- Si3Ge:Cd (P-4m2, [Cd] = 7.5×10²⁰ cm⁻³, 2.08% of Si sites), long-range-ordered alloy, q = 0 dopant with periodic images, nearest neighbors 2 Si and 2 Ge, r2SCAN lattice of the undoped host, site point group mm2, no SOC: DFT-r2SCAN (remark: not checked against measurements; another form is close in energy, and other methods may prefer it; its carriers are neither clearly free nor bound) E_C at 0.33 of ΓZ minus E_CBM (undoped host) 0.189 eV, doped-minus-undoped energy of the conduction valley at 0.33 of the way from Γ to Z relative to the conduction band edge 0.013 eV
- Si3Ge:Al (P-4m2, [Al] = 1.9×10²⁰ cm⁻³, 0.521% of Si sites), long-range-ordered alloy, q = 0 dopant with periodic images, nearest neighbors 2 Si and 2 Ge, r2SCAN lattice of the undoped host, site point group mm2, no SOC: DFT-r2SCAN (remark: not checked against measurements; another form is close in energy, and other methods may prefer it) E_C at 0.33 of ΓZ minus E_CBM (undoped host) 0.189 eV, doped-minus-undoped energy of the conduction valley at 0.33 of the way from Γ to Z relative to the conduction band edge 0.002 eV